First-principles data

a face-centered cubic Zr(001) slab (d_slab = 4.5 Å) was studied in DFT-PBE, where its surface energy equals 1.28 J/m2. Experimentally, Zr (α (hcp), P63/mmc) has a mean surface energy of 1.9 J/m².

Within DFT-r2SCAN, a β-Ge3N4(0001) slab (d_slab = 7.7 Å) is found to have a theoretical band gap of 1.11 eV.

Within EAM (force field), a monoclinic CuAu(010) slab (C2/m, no. 12) (d_slab = 13.7 Å) is found to have a surface energy of 1.45 J/m2.

In substituting for Sn in Ca2SnGe (Amm2) (12.5% In) was studied in DFT-r2SCAN, where its density of states within about 0.4 eV of the Fermi level equals 0.361 states/eV per atom.

an orthorhombic ScInN2(010) slab (Pmmn, no. 59) (d_slab = 4.6 Å) was studied in DFT-r2SCAN, where its electron affinity equals 2.58 eV.

trigonal HfMoCN (P3m1, no. 156) was studied in DFT (LDA), where its density of states within about 0.2 eV of the Fermi level equals 0.338 states/eV per atom, its mean Fermi velocity equals 3.678 10⁵ m/s, its shear modulus (Hill average) equals 187.0 GPa, its Young's modulus (Hill average) equals 469.2 GPa, its elastic constant C11 equals 552.8 GPa and its elastic constant C12 equals 215.5 GPa.

A two-dimensional structure of hexagonal InTe (P-6m2, no. 187) (2 layers thick) was studied in DFT (LDA) (remark: doubtful), where its ionization potential equals 5.06 eV.

A neutral Sb vacancy (next to 1 Al and 3 Ga) in GaAlSb2 (R3m) (28-atom cell, from the pure elements) was studied in PET-MAD-S 1.6+D3(BJ) (machine-learned potential), where its formation energy equals 3.66 eV.

Within GLLB-SC, a two-dimensional structure of GeC is found to have a theoretical band gap of 3.79 eV.

Within DFT-PBEsol, a trigonal BaTlSiH(11-20) slab (P3m1, no. 156) (d_slab = 4.5 Å) is found to have a surface energy of 0.78 J/m2.

Within PET-MAD-S 1.6+D3(BJ) (machine-learned potential), tetragonal Cd2ZnTe3 (I-4m2, no. 119) is found to have a formation energy of -0.54 eV/atom.

Within PBE0@PBE, a tetragonal ZrO2(100) slab (d_slab = 3.6 Å) is found to have a theoretical smallest direct gap of 6.288 eV. As measured, ZrO2 (tetragonal, P42/nmc) has a smallest direct gap of 5.87 eV (film, nanostructure, 5 nm layers in Al2O3 nanolaminate, Al2O3 absorption subtracted, optical transmission and reflection).

Within HSE06@PBE, monoclinic SnGeSeTe (Pm, no. 6) is found to have a theoretical band gap of 0.87 eV.

Within DFT-PBEsol, trigonal Al2InGa3Sb6 (P31m, no. 157) is found to have a density of 5.166 g/cm³, a mean distance to the nearest neighbour of 2.665 Å, a lattice constant a of 7.561 Å, a lattice constant c of 7.197 Å, a mean distance from In to its 4 nearest neighbours of 2.801 Å and a mean distance from Al to its 4 nearest neighbours of 2.652 Å.

wurtzite BP was studied in PBE+D3(BJ) (remark: doubtful: it includes the strain energy of another functional's geometry), where its formation energy equals -0.46 eV/atom. Experiment gives BP (cubic, F-43m) a formation enthalpy of -27.6 kcal/mol (298 K).

Within DFT-PBE, trigonal Ba2Sr3Ta2Nb2O15 (P3m1, no. 156) (remark: doubtful: it includes the strain energy of another functional's geometry) is found to have an energy of mixing from Ba5Ta2Nb2O15 and Sr5Ta2Nb2O15 in the P-3m1 structure of 4.468 meV/atom.